First-principles data

RPBE on rescaled rev-vdW-DF2 geometries gives Al-terminated NiAl(100) with one Al atom in the surface plane replaced by Sc (remark: the same calculation in rev-vdW-DF2 missed its lab check on pure metals; the clean slab may be magnetic) a substitution energy (Sc taken from solid Sc, Al returned to solid Al) of -0.75 eV.

BEEF-vdW on rescaled rev-vdW-DF2 geometries gives Ni in place of one Sc atom 4.8 Å below the Sc-terminated ScSi(010) surface (axes c < a < b) (remark: the same calculation in rev-vdW-DF2 missed its lab check on pure metals) a substitution energy (Ni taken from ferromagnetic solid Ni, Sc returned to solid Sc) of 2.19 eV.

BEEF-vdW on rescaled rev-vdW-DF2 geometries predicts that Mn in place of one Mo atom 0.7 Å below the Mo(111) surface (remark: the same calculation in rev-vdW-DF2 missed its lab check on pure metals) has a substitution energy (Mn taken from a free Mn atom, Mo returned to solid Mo) of -3.20 eV and a segregation energy (from the like site 5.2 Å deep, negative if this site is favored) of -0.46 eV.

rev-vdW-DF2 gives one Ti atom filling a single Co vacancy 3.8 Å beneath the Co/Si-terminated (110) facet of CoSi2 (relaxed Ti position: off-site) (remark: this method missed its lab check on pure metals; metastable, as the impurity lies lower away from the site) a substitution energy (Ti taken from solid Ti, Co returned to ferromagnetic solid Co) of 1.91 eV.

r2SCAN+rVV10 on rescaled rev-vdW-DF2 geometries predicts that Ir in place of one Ti atom 4.2 Å below the Si-terminated C49-TiSi2(021) surface (axes a < c < b) (remark: the same calculation in rev-vdW-DF2 missed its lab check on pure metals; the real surface would probably be partly covered by its own adatoms) has a substitution energy (Ir taken from solid Ir, Ti returned to solid Ti) of 2.30 eV and a segregation energy (from the like site 4.5 Å deep, negative if this site is favored) of -0.03 eV.

rev-vdW-DF2 gives Ir_Al antisite 4.4 Å below the Al/Ir-terminated IrAl(110) surface (remark: this method missed its lab check on pure metals) a substitution energy (Ir taken from solid Ir, Al returned to solid Al) of 4.01 eV.

r2SCAN+rVV10 on rescaled rev-vdW-DF2 geometries predicts that substitutional Zn at the Ti site 5.1 Å below the Si/Ti-terminated Ti5Si3(0001) surface (remark: the same calculation in rev-vdW-DF2 missed its lab check on pure metals; the slab may have a lower magnetic state) has a substitution energy (Zn taken from solid Zn, Ti returned to solid Ti) of 1.92 eV.

BEEF-vdW on rescaled rev-vdW-DF2 geometries gives a substitutional P impurity at a lattice site 0.3 Å beneath the (10-11) surface of Ru (remark: the same calculation in rev-vdW-DF2 missed its lab check on pure metals) a substitution energy (P taken from gaseous PH3 minus 3/2 H2, Ru returned to solid Ru) of -1.50 eV and a segregation energy (from the like site 4.4 Å deep, negative if this site is favored) of -1.81 eV.